| compound | symmetry | case | theory | result |
|---|---|---|---|---|
| Ga₃B₂P₃Sb₂ | R3m, #160 | +0.5% biaxial strain in the (0001) plane | r2SCAN meta-GGA | electronic density of states near the Fermi level (within about 0.2 eV) 0.100 states/eV per atom; strain energy 0.516 meV atom⁻¹; mean in-plane stress σ_∥ (positive = tensile) 0.887 GPa |
| RbNa₂TaSe₄ | I-42m, #121 | - | r2SCAN meta-GGA | minimum optical phonon frequency ω_min at the Γ point (imaginary modes negative) 44.66 cm⁻¹; mean high-frequency relative permittivity 3.955; mean long-wavelength refractive index 1.989; linear birefringence (e-ray index minus o-ray index) 0.014 |
| Ir4S3OCl4 | P3m1 | - | evGW0@r²SCAN | calculated minimum direct energy gap 2.409 eV |
| MgGa₂HfO₆ | R3, #146 | -2.4% uniaxial strain along [11-20] | r2SCAN meta-GGA | volume 10 A^3/atom |